{"formula": "Cd₄ZnS₄Se", "sg": "Imm2", "case": "(010) surface plane, 4.1 Å film", "xc": "DFT (PBEsol)", "γ_surf [J m⁻²]": 0.35}
{"formula": "intermetallic Nb₃W₄Mo", "sg": "P4mm", "case": "(110) surface plane, 9.0 Å film", "xc": "HSE06 hybrid DFT", "remark": "doubtful: it includes the strain energy of another functional's geometry", "γ_surf [J m⁻²]": 3.11}
{"formula": "Ta3O7F", "sg": "Cmmm", "case": "(010) surface, 16.0 Å film", "xc": "HISS", "remark": "doubtful: it includes the strain energy of another functional's geometry", "γ_surf [J m⁻²]": 1.38}
{"formula": "NiAu", "sg": "P4/nmm", "case": "(101) surface, 10.4 Å film", "xc": "HSE06 hybrid DFT", "remark": "doubtful: it includes the strain energy of another functional's geometry", "γ_surf [J m⁻²]": 0.93}
{"formula": "magnesium rhodium carbide Mg₂Rh₆C", "sg": "Fm3̄m", "case": "(111) surface plane, 13.6 Å film", "xc": "r2SCAN+D3(BJ)", "γ_surf [J m⁻²]": 2.42}
{"formula": "YScCSe", "sg": "R3m", "case": "(11-20) surface, 7.1 Å film", "xc": "DFT (PBEsol)", "γ_surf [J m⁻²]": 1.37}
{"formula": "intermetallic CoAl₁₂", "sg": "Im3̄", "case": "(001) surface plane, 11.1 Å film", "xc": "MACE-MPA-0 (machine-learned potential)", "γ_surf [J m⁻²]": 0.96}
{"formula": "Mn2ZnGa", "sg": "Fm-3m", "case": "(110) surface, 4.1 Å film", "xc": "r2SCAN meta-GGA", "γ_surf [J m⁻²]": 1.23}
{"formula": "intermetallic Hf₂NiCu₃Al₂", "sg": "P3m1", "case": "(112̄0) surface plane, 4.1 Å film", "xc": "r2SCAN meta-GGA", "γ_surf [J m⁻²]": 1.99}
{"formula": "potassium barium cadmium telluride K₂BaCd₂Te₄", "sg": "C2/m", "case": "(010) surface plane, 4.6 Å film", "xc": "SevenNet-0 (machine-learned potential)", "γ_surf [J m⁻²]": 0.19}
{"formula": "intermetallic Rh₄Ni", "sg": "I4/m", "case": "(110) surface plane, 12.5 Å film", "xc": "HSEsol", "remark": "doubtful: it includes the strain energy of another functional's geometry", "γ_surf [J m⁻²]": 2.98}
{"formula": "intermetallic CaY₃", "sg": "P6̄m2", "case": "(112̄0) surface plane, 5.4 Å film", "xc": "DFT (PBEsol)", "γ_surf [J m⁻²]": 0.95}
{"formula": "intermetallic La₂PtGa", "sg": "P2₁/m", "case": "(010) surface plane, 10.8 Å film", "xc": "DFT (PBEsol)", "γ_surf [J m⁻²]": 0.99}
{"formula": "intermetallic BaSrAl₂", "sg": "Cmcm", "case": "(110) surface plane, 8.8 Å film", "xc": "MACE-MPA-0 (machine-learned potential)", "γ_surf [J m⁻²]": 0.49}
{"formula": "intermetallic V₂In", "sg": "I4/mmm", "case": "(100) surface plane, 6.3 Å film", "xc": "r2SCAN meta-GGA", "γ_surf [J m⁻²]": 2.20}
{"formula": "intermetallic RuNi₅Al₆", "sg": "Cmmm", "case": "(010) surface plane, 18.4 Å film", "xc": "PET-OMat-S (machine-learned potential)", "γ_surf [J m⁻²]": 1.59}